{"compound": "silicon (100)-(2×1) surface with one OH group and one hydrogen atom per dimer and the groups lined up on one side of the row", "system": "band of the Si-H stretch of SiH bonded to three Si (4 modes per cell), 1.2 nm² cell", "method": "rev-vdW-DF2", "harmonic wavenumber (intensity-weighted mean) [cm-1]": 2077}
{"compound": "amorphous HfO₂ film surface with an areal OH density of 6.7/nm²", "system": "reaction OH* + AcOH → OAc* + H2O (AcOH = acetic acid), 1.19 nm² cell", "method": "ωB97M-V//r²SCAN+rVV10", "remark": "r2SCAN+rVV10 missed its lab check on barriers; one patch of a glass that a learned potential made", "activation barrier (from the adsorbed state) [eV]": 0.27, "transition-state energy (relative to the separated reactants) [eV]": -1.04}
{"compound": "SiO2 on Si(001) (model 3)", "system": "O atom (bonded to 2 Si at 1.60 Å with an angle of 156°; 2.9 Å from the defect's centre; 4.6 Å into the amorphous SiO2 from the interface) at an O dangling bond (backed by one Si) with F in place of the O (charge 0; 5.4 Å into the amorphous SiO2 from the interface) in a stack", "method": "HSE06", "remark": "one small model of the interface", "intrinsic-atomic-orbital (IAO) charge of O (ground state) [e]": -0.92}
{"compound": "CH₃OH(a) → CH₃(a) + OH(a) at the Si-terminated WSi₂(112) surface, tetragonal polymorph", "method": "rev-vdW-DF2", "remark": "not checked against measurements", "reaction energy (each species adsorbed separately) [eV]": -2.29}
{"compound": "Pca2₁ HfO₂ with 6.25% Ce on the cation sites", "system": "(111) film at +3% biaxial strain, one quasi-random Hf30Ce2O64 cell", "method": "r²SCAN+rVV10", "remark": "not checked against measurements", "calculated band gap (counting any defect levels) [eV]": 2.28}
{"compound": "amorphous La2Si2O7", "system": "reaction Si-O + H2O → Si-OH + H-O of one molecule with one Si-O bond, at one 1.6 Å bond picked as typical, with the attacked Si bonded to 4 O, and the leaving O to 1 Si and 2 La at angles of 124° and 134° to the bond", "method": "r²SCAN+rVV10", "remark": "barely checked against measurements; a learned potential made the glass; other bonds change too; probably about 0.2 eV too low, to judge by coupled cluster on molecules; the search is unsure in glasses with a metal; the highest of 3 saddles; includes the molecule's move from another atom, where it may react more easily; a higher saddle may lie on the way", "activation barrier (from the molecule's lowest state beside the bond) [eV]": 1.61}
{"compound": "the 180° domain wall on (10-10) in wurtzite Al0.750In0.250N", "system": "the zigzag inversion boundary IDB*, one random arrangement of 216 sites", "method": "r²SCAN on r²SCAN+rVV10 geometries", "remark": "not checked against measurements", "wall energy [mJ/m²]": 229, "mean barrier for the wall to move one step, held flat [mJ/m²]": 554}
{"compound": "scandium-doped wurtzite GaN (25% of cation sites)", "system": "stress-free, one quasi-random Ga36Sc12N48 cell, uniform polarization reversal through the layered hexagonal structure", "method": "LDA", "remark": "the same calculation in r2SCAN+rVV10 missed its lab check; real films switch at far lower fields", "intrinsic coercive field from the path's steepest slope (forward) [MV/cm]": 24.3, "intrinsic coercive field from the path's steepest slope (backward) [MV/cm]": 24.1}